## Si(111), with one OH on each top Si atom, ordered monolayer of the silanetriol C18H40O3Si (O-H* + R-Si(OH)3 → O-Si(OH)2R* + H2O, R = octadecyl), Γ = 3.91 molecules nm⁻², 2/cell
r2SCAN+rVV10 on rev-vdW-DF2 geometries results
remark: not checked against measurements; the silanes aren't cross-linked
reaction energy per molecule (from the uncoated surface and the gas, negative if favourable): -2.24 eV

## theta-alumina, Ga-on-Al substitution complexed with a Hf-on-Al substitution, charge 0, spin 1/2, on the Al site with 4 O at a mean 1.77 Å and the Al site with 6 O at a mean 1.93 Å, about C1 symmetry, nucleus: Hf with 6 O at 2.02 to 2.25 Å, part of the defect and with the most spin
HSE06 results
remark: hardly checked against measurements for such a metal; this charge is never the stable one; the orbital term is left out, and may be large; the isotropic part lacks core polarization
principal ¹⁷⁷Hf hyperfine value (smallest in size): 197 MHz
principal ¹⁷⁷Hf hyperfine value (middle in size): 213 MHz
principal ¹⁷⁷Hf hyperfine value (largest in size): 233 MHz

## amorphous Ga-Zn-O with Ga:Zn = 5:1, Ga atom (bonded to 4 O; 2.38 Å from the defect) at an O vacancy (charge +2; the missing O was bonded to 3 Ga; nearest metals Ga at 1.8 Å, Ga at 2.0 Å, Ga at 2.4 Å, Ga at 3.2 Å and Ga at 3.2 Å)
HSE06 on r2SCAN geometries results
remark: such values missed their lab check; a learned potential made the glass; the sign means little, as η is near 1
quadrupole coupling C_Q of ⁷¹Ga: -15.4 MHz

## ordered Hf$_{0.5}$Zr$_{0.5}$O$_{2}$ (space group #7), Al-on-Hf substitution complexed with a W-on-Hf substitution, polar orthorhombic phase, Hf and Zr in alternate (001) planes, charge 0, spin 1/2, about C1 symmetry, nucleus: Al with 6 O at 1.89 to 2.13 Å, part of the defect, 3.76 Å from the atom with the most spin
PBEsol on HSE06 geometries results
remark: the isotropic part lacks core polarization
isotropic ²⁷Al hyperfine coupling a: -0.35 MHz
axial ²⁷Al hyperfine coupling b (A∥ = a + 2b): 0.35 MHz

## gaseous Fe(iPr-amd)2⁺, sextet, cation of: bis(N,N'-diisopropylacetamidinato)iron
r2SCAN-D4//ωB97X-D3(BJ) results
electronic energy of the quartet relative to the sextet: 0.21 eV

## atomic H adsorbed on Ru/Si-terminated CsCl-type RuSi(110) precovered with 3.1 PF3 per nm², 0.97 nm² of surface per periodic cell
RPBE//rev-vdW-DF2 results
remark: the same calculation in rev-vdW-DF2 missed its lab check on clean surfaces
formation energy (against H2(g)): -0.02 eV
change in adsorption energy from the clean surface (positive if weaker): 0.07 eV

## Ge dangling bond (backed by two Si and one Ge) with N in place of the Ge near the interface of SiO2 on relaxed Si0.25Ge0.75(001), 0.9 angstroms inside the Si$_{0.25}$Ge$_{0.75}$ from interface 1
HISS results
remark: one site in one model; shallow levels aren't counted
stable charge with the Fermi level at the VBM of Si0.25Ge0.75: 0.00 e
stable charge with the Fermi level at the CBM of Si0.25Ge0.75: -2 e

## an O vacancy with added 2 H near the interface of Al2O3 on GaN(0001), 1.1 Å into the amorphous Al2O3 from interface 1, the Ga face, (0001), of GaN against Al2O3
HSE06 results
remark: one site in one model; not checked against measurements
binding energy (positive if bound) relative to 2 separate atoms of interstitial H 5.1 Å into the amorphous Al2O3 (Fermi level at the CBM of GaN): 1.23 eV